Simulation summary

Calculations on tricarbonyl(trimethylenemethane)ruthenium adsorbed on a full inhibitor layer of imidazole (bound by imidazole → C3H3N2* + ½ H2; 4.4 per nm²) on bare Ru(0001) surface (1.57 nm² of surface per supercell) with rev-vdW-DF2//r2SCAN+rVV10 (remark: not checked against measurements) yield a molecular adsorption energy (negative if bound) of -0.58 eV.

With r2SCAN+rVV10, we obtain for bis(acetylacetonato)dicarbonylruthenium adsorbed on a full inhibitor layer of bis(dimethylamino)dimethylsilane (bound by SiMe2(NMe2)2 → SiC4H12N* + C2H6N*; 1.1 per nm²), less one molecule per cell, on bare (100) face of TiN (1.78 nm² of surface per supercell) (remark: not checked against measurements) a molecular adsorption energy (negative if bound) of -4.27 eV.

Calculations on MoCl5 adsorbed on a full inhibitor layer of butanal (bound by butanal → C4H7O* + ½ H2; 4.0 per nm²), less one molecule per cell, on bare W(110) surface (1.48 nm² of surface per supercell) with r2SCAN+rVV10 (remark: not checked against measurements; the inhibitors move aside, over an unknown barrier) yield a molecular adsorption energy (negative if bound) of -4.65 eV.

With optB88-vdW//r2SCAN+rVV10, we obtain for bis(ethylcyclopentadienyl)ruthenium adsorbed on bare noncrystalline HfO₂ (1.19 nm² of surface per supercell) (remark: not checked against measurements; crowded by its periodic images; one patch of a glass that a learned potential made) a molecular adsorption energy (negative if bound) of -1.50 eV.

Calculations on MoCl5 adsorbed on Cl-terminated Si(100)-(2×1), one Cl per surface dimer atom (1.18 nm² of surface per supercell) with optB88-vdW//r2SCAN+rVV10 (remark: not checked against measurements) yield a molecular adsorption energy (negative if bound) of -0.51 eV.

With r2SCAN+rVV10, we obtain for tricarbonyl(trimethylenemethane)ruthenium adsorbed on a full inhibitor layer of butanethiol (bound by BuSH → C4H9S* + ½ H2; 5.9 per nm²), less one molecule per cell, on bare Cu(100) (1.01 nm² cell) (remark: not checked against measurements; the reference layer relaxed to a lower form) a molecular adsorption energy (negative if bound) of -0.44 eV.

Calculations on RuO4 adsorbed on (101)-oriented α-cristobalite SiO₂ capped with 4.9 OCH₃ per nm² of surface (1.63 nm² of surface per supercell) with rev-vdW-DF2//r2SCAN+rVV10 (remark: not checked against measurements) yield a molecular adsorption energy (negative if bound) of -0.35 eV.

With rev-vdW-DF2//r2SCAN+rVV10, we obtain for bis(cyclopentadienyl)ruthenium adsorbed on β-Si3N4(0001) with 6.0 Si-H and 6.0 NH per nm² (1.50 nm² cell) (remark: not checked against measurements) a molecular adsorption energy (negative if bound) of -0.55 eV.

Calculations on MoCl5 adsorbed on a full inhibitor layer of butyltrihydroxysilane (bound by Si(nBu)(OH)3 → SiC4H11O3* + ½ H2; 5.2 per nm²) on bare Mo(110) (1.54 nm² cell) with optB88-vdW//r2SCAN+rVV10 (remark: not checked against measurements; the adsorbed precursor is ionized, so this holds only at about one per cell; the reference layer relaxed to a lower form) yield a molecular adsorption energy (negative if bound) of -1.65 eV.

Calculations on H2O adsorbed on a full inhibitor layer of acetic acid (bound by AcOH → C2H3O2* + ½ H2; 6.8 per nm²) on bare Co(0001) surface (1.47 nm² of surface per supercell) with r2SCAN+rVV10 (remark: this method missed its lab check on layers' densities and losses) yield a molecular adsorption energy (negative if bound) of -0.65 eV.

With ωB97M-V//r2SCAN+rVV10, we obtain for tricarbonyl(2,3-dimethylbutadiene)ruthenium adsorbed on 4H-SiC(0001):H (one Si–H bond per topmost Si) (0.98 nm² of surface per supercell) (remark: not checked against measurements; on the hexagonally stacked one of this polytype's two terraces) a molecular adsorption energy (negative if bound) of -0.54 eV.

Calculations on tetrakis(dimethylamido)hafnium adsorbed on a full inhibitor layer of aniline (bound by aniline → C6H6N* + H*; 2.7 per nm²) on bare NiSi(010), in the setting Pnma, whose b is the shortest axis (1.13 nm² cell) with rev-vdW-DF2//r2SCAN+rVV10 (remark: not checked against measurements; the slab has a lower form) yield a molecular adsorption energy (negative if bound) of -0.93 eV.